Computed values

We ran PBE on a 2D sheet of Ga4Te2SeS (space group No. 6) (number of layers: 2) and found that its computed minimum direct band gap is 1.101 eV. We ran LDA on Zn4SiGe3N8 (space group No. 1) and found that its effective mass of electrons is 0.24 m_0. When a PbCdSSe(11-20) slab (space group No. 156) (d_slab = 8.1 Å) is calculated with HSE06@PBE, the computed energy band gap is 2.11 eV. When a ZrTiS2(110) slab (space group No. 99) (d_slab = 4.9 Å) is calculated with RPBE, the E_vac − EF is 3.19 eV. We ran SevenNet-0 (machine-learned potential) on a Co2GaSn(110) slab (space group No. 123) (d_slab = 4.3 Å) and found that its specific surface energy is 0.94 J/m2. We ran MACE-MPA-0+D3(BJ) (machine-learned potential) on ScInAl2O6 (space group No. 8) and found that its Hill-averaged shear modulus GH is 73.01 GPa, its Hill Young's modulus EH is 189.7 GPa, its Γ-point frequency of the computational cell's topmost phonon branch is 770.4 cm⁻¹, its energy of mixing ΔE_mix (reference states: InAlO3 and ScAlO3, both in space group C2/m) is 7.260 meV/atom, its isotropic Poisson ratio (VRH) is 0.299 and its longitudinal wave speed cL in a polycrystal is 7.592 km s⁻¹. When BaSrF2Cl2 (space group No. 74) is calculated with LDA, the ΔHf is -3.67 eV/atom. We ran HSE06 on Zn2PBr (space group P3m1) and found that its computed energy band gap is 0.74 eV. When the neutral point defect V_Sc in LaScAl2O6 (space group No. 44) (periodic cell with 40 atoms) is calculated with r2SCAN, the average outward relaxation of the first-neighbor shell around the defect is 0.240 Å and the greatest distance moved by any host atom is 0.328 Å. We ran PBEsol on a neutral Ti vacancy (site 2 of 3) in TiSiO4 (space group P2) (36-atom cell, from the pure elements) (remark: doubtful: it includes the strain energy of another functional's geometry) and found that its formation energy E_f is 15.04 eV. We ran PBEsol on the (100) surface of TaWMo (space group I4mm) (4.8 Å film) and found that its computed energy band gap is 0.00 eV. We ran RPBE+D3 on a zinc blende CdO(110) slab (d_slab = 7.3 Å) and found that its ionization energy is 5.56 eV.